Simulation summary

## thermal ALD of NbSi2 on Si-terminated NbSi2(10-12) from Nb(CH3O)5, then SiH3N(CH3)2, doses: 10 Pa for 2 s then 100 Pa for 10 s, with 5 s purges
a mean-field microkinetic model on rev-vdW-DF2 (worse than guessing on published processes) results
remark: this model missed its lab check; growth from the precursor alone may be false; the model has no sink for the precursor's carbon, so any that stays limits growth; saturation is unsure, as dense layers rebuild the surface; no growth of NbSi2, with solid C favoured; that may be false, as this functional puts deposition too far uphill
net Nb growth per cycle (200 °C): 0.00 atoms/nm²
net Si growth per cycle (200 °C): 0.00 atoms/nm²